Simulation summary

* ordered Mg0.5Zn0.5O (space group Pmc21), substitutional Si impurity at the Zn site (SiZn), an ordered alloy: r2SCAN Bader charge of the Si atom in charge state +2 3.30 e
* alpha-SnO (space group P4/nmm), interstitial Si: r2SCAN+rVV10 Bader charge of the Si atom in charge state +2 2.61 e